Simulation summary

According to r2SCAN+rVV10, the reaction Hf(CH3)2* + F* + CH4(g) → Hf(CH3)3* + HF(g) at a top Hf atom (originally bonded to 5 F and 1 O) on am-HfO$_{2}$ with 6.7 F per nm² of surface (1.19 nm² cell) (remark: not checked against measurements; a state may be metastable; one patch of a glass that a learned potential made; the surface is metastable, as it has a lower form) has a ΔE$_{rxn}$ for the ligand-uptake step of 2.78 eV.

At the ωB97M-V//r2SCAN+rVV10 level, the reaction ZrBr3* + F* + SiBr4(g) → ZrBr4* + SiFBr3(g) at a top Zr atom (originally bonded to already come out onto the surface, 6.4 Å from its site, and has 6 F) on fluorinated monoclinic ZrO$_{2}$(-111) surface at a F coverage of 18.0 nm⁻² (in a rebuilt form of the surface, 1.33 nm² cell) (remark: not checked against measurements; a state may be metastable; includes a rearrangement of the surface; the surface has many rebuilt forms, and lower ones may exist; the surface is metastable, as it has a lower form) shows a ΔE$_{rxn}$ for the ligand-uptake step of -0.13 eV.

According to rev-vdW-DF2//r2SCAN+rVV10, the reaction Mo(CO)2* + CO(g) → Mo(CO)3* at the added Mo atom (originally bonded to 4 Mo) on adatom on Mo(110) (1.75 nm² cell) (remark: not checked against measurements; a state may be metastable; a structure isn't fully relaxed) has a ΔE$_{rxn}$ for the ligand-uptake step of -2.28 eV.

According to RPBE//r2SCAN+rVV10, the reaction Cu* + Hacnac(g) → Cu(acnac)* + H* (on O) (acnac = 4-iminopent-2-en-2-olate) at a top Cu atom (originally bonded to 1 O) on bare Cu2O(111) (1.24 nm² cell) (remark: not checked against measurements; its electronic state is in doubt) has a ΔE$_{rxn}$ for the ligand-uptake step of -0.10 eV.

According to rev-vdW-DF2//r2SCAN+rVV10, the reaction HfI2* + F* + HI(g) → HfI3* + HF(g) at a top Hf atom (originally bonded to 6 F) on amorphous HfF4 (1.39 nm² cell) (remark: not checked against measurements; a state may be metastable; one site of one small amorphous model) has a ΔE$_{rxn}$ for the ligand-uptake step of 0.63 eV.

According to RPBE//r2SCAN+rVV10, the reaction Co* + Cl* + HNMe2(g) → Co(NMe2)* + HCl(g) at a top Co atom (originally bonded to 5 Cl) on (10-14)-oriented CoCl$_{2}$ surface (1.49 nm² cell) (remark: not checked against measurements) has a ΔE$_{rxn}$ for the ligand-uptake step of 0.92 eV.

According to r2SCAN+rVV10, the reaction Li* + F* + H2(g) → LiH* + HF(g) at a top Li atom (originally bonded to 5 F) on LiF(100) (1.18 nm² cell) (remark: not checked against measurements) has a ΔE$_{rxn}$ for the ligand-uptake step of 2.66 eV.

At the HSE06-D3(BJ)//r2SCAN+rVV10 level, the reaction Ga* + F* + SiCl4(g) → GaCl* + SiFCl3(g) at a top Ga atom (originally bonded to 5 F) on GaF$_{3}$(01-12) at its fivefold site (2.01 nm² cell) (remark: not checked against measurements; a state may be metastable) shows a ΔE$_{rxn}$ for the ligand-uptake step of -0.53 eV.

At the r2SCAN+rVV10 level, the reaction InI* + F* + SiI4(g) → InI2* + SiFI3(g) at a top In atom (originally bonded to 3 O and 3 F) on fluorinated bixbyite In2O3(111), with 3.4 F per nm² (1.78 nm² cell) (remark: not checked against measurements; a state may be metastable) shows a ΔE$_{rxn}$ for the ligand-uptake step of -0.94 eV.

At the RPBE//r2SCAN+rVV10 level, the reaction Al(acac)2* + F* + Sn(acac)2(g) → Al(acac)3* + SnF(acac)(g) at a top Al atom (originally bonded to 3 F and 3 O) on fluorinated α-phase Al$_{2}$O$_{3}$(0001) with 10.2 F per square nanometre (in a rebuilt form of the surface, 1.37 nm² cell) (remark: not checked against measurements; a state may be metastable; crowded by its periodic images; the starting site has a lower form; the surface has many rebuilt forms, and lower ones may exist) shows a ΔE$_{rxn}$ for the ligand-uptake step of 1.15 eV.

According to HSE06-D3(BJ)//r2SCAN+rVV10, the reaction Zn* + CH3CN(g) → Zn(CH3CN)* at a top Zn atom (originally bonded to 4 F and 1 O) on fluorinated w-ZnO(10-10) (11.9 F/nm²) (1.34 nm² cell) (remark: not checked against measurements; the surface is metastable, as it has a lower form) has a ΔE$_{rxn}$ for the ligand-uptake step of -0.88 eV.

At the HSE06-D3(BJ)//r2SCAN+rVV10 level, the reaction Ni* + NH3(g) → Ni(NH3)* at the added Ni atom (originally bonded to 4 Cl) on NiCl$_{2}$(10-14) + 1 NiCl$_{2}$ unit (1.44 nm² cell) (remark: not checked against measurements) shows a ΔE$_{rxn}$ for the ligand-uptake step of -1.69 eV.

According to rev-vdW-DF2//r2SCAN+rVV10, the reaction Zr* + F* + Hacac(g) → Zr(acac)* + HF(g) at a top Zr atom (originally bonded to already come out onto the surface, 6.4 Å from its site, and has 6 F) on fluorinated monoclinic ZrO2(-111), with 18.0 F per nm² (in a rebuilt form of the surface, 1.33 nm² cell) (remark: not checked against measurements; includes a rearrangement of the surface; the surface has many rebuilt forms, and lower ones may exist; the surface is metastable, as it has a lower form) has a ΔE$_{rxn}$ for the ligand-uptake step of -0.74 eV.

According to RPBE//r2SCAN+rVV10, the reaction AlH* + F* + H2(g) → AlH2* + HF(g) at a top Al atom (originally bonded to 5 F) on amorphous AlF3 (1.39 nm² cell) (remark: not checked against measurements; a state may be metastable; one site of one small amorphous model) has a ΔE$_{rxn}$ for the ligand-uptake step of 1.80 eV.

At the r2SCAN+rVV10 level, the reaction YCl* + F* + HCl(g) → YCl2* + HF(g) at a top Y atom (originally bonded to 8 F) on (010)-oriented YF$_{3}$ surface (1.66 nm² cell) (remark: not checked against measurements) shows a ΔE$_{rxn}$ for the ligand-uptake step of 0.11 eV.

At the rev-vdW-DF2//r2SCAN+rVV10 level, the reaction Ti(OCH3)2* + CH3OH(g) → Ti(OCH3)3* + H* (on O) at a top Ti atom (originally bonded to 5 O) on bare rutile TiO2(110) (1.15 nm² cell) (remark: not checked against measurements; a state may be metastable; sensitive to the slab's thickness; the last uptake includes an O atom's return to its site) shows a ΔE$_{rxn}$ for the ligand-uptake step of -1.61 eV.